Computed values

At the HSE06 hybrid DFT level, BiCdO₂Br in I4mm, No. 107 shows a calculated direct gap E_g^dir of 2.92 eV.
At the HSE06 hybrid DFT level, Hg₃ZrTe₂Br₆ in P2₁/c, No. 14 shows a calculated direct gap E_g^dir of 3.19 eV.
At the HSE06 hybrid DFT level, RbMoO3F in P2 shows a calculated direct gap E_g^dir of 4.89 eV.
At the HSE06 hybrid DFT level, Rb₃Nb₃O₆(BO₃)₂ in P31m, No. 157 shows a calculated direct gap E_g^dir of 4.11 eV.
At the HSE06 hybrid DFT level, Ga₂GeI₂ in I4̄m2, No. 119 shows a calculated direct gap E_g^dir of 1.66 eV.
According to HSE06+D3, ScSeBr in Cmcm, No. 63 has a calculated direct gap E_g^dir of 2.46 eV, a mass density of 4.19 g/cc and a formation energy with respect to competing phases of 33 meV atom⁻¹.
According to HSE06 hybrid DFT, LiZn4GaO6 in C222 has a calculated direct gap E_g^dir of 3.12 eV.
At the HSE06 hybrid DFT level, Tl₂Ge₄O₉ in P6₃/m, No. 176 shows a calculated direct gap E_g^dir of 4.14 eV and a calculated energy gap including spin-orbit interaction of 3.91 eV.